Compound & Space group & Functional & Asymptotic Curie temperature [K] \\
\hline
monoclinic C₁₂H₂₀MnN₆O₈S₂ & C2/m, #12 & r2SCAN+rVV10 & -1.5 \\
monoclinic Sr(VO)₂(PO₄)₂·4H₂O & Cc, #9 & r2SCAN+U & 2.1 \\